Simulation summary

ordered Ba₀.₅Sr₀.₅Au₂AgZn₂ in C2/m (under 3 GPa pressure) was studied in DFT-r2SCAN, where its longest distance from Au to its first shell of neighbours equals 3.315 Å and its change in volume equals -4.151 %.
AuSn2 in Pnnm (+1.5% biaxial strain in the (010) plane) was studied in DFT-r2SCAN, where its longest distance from Au to its first shell of neighbours equals 2.773 Å and its strain normal to the (010) plane equals -1.514 %.
Au₃Cu₅ in Cmmm (under 12 GPa pressure) was studied in DFT-r2SCAN, where its longest distance from Au to its first shell of neighbours equals 2.746 Å and its change in volume equals -6.150 %.
Within DFT-r2SCAN, Au2Ag8InSb in C2/m (at 5 GPa) is found to have a longest distance from Au to its first shell of neighbours of 2.984 Å and a change in volume of -4.355 %.
Within DFT-HSE06, Rb2AuCl in Cmcm (+1.2% uniaxial strain along [010]) is found to have a longest distance from Au to its first shell of neighbours of 3.003 Å and a mean transverse strain of -0.259 %.
Within DFT-r2SCAN, RbKAuAs in Ama2 is found to have a longest distance from Au to its first shell of neighbours of 2.504 Å.
Au₃Ag in Pmm2 was studied in DFT-r2SCAN, where its longest distance from Au to its first shell of neighbours equals 2.933 Å.